Computed values

compound  symmetry  theory  lowest optical-branch frequency at the BZ center (negative for an imaginary mode) [cm⁻¹]
Hf4Mo3  R-3m, rhombohedral  SevenNet-0 (machine-learned potential)  52.36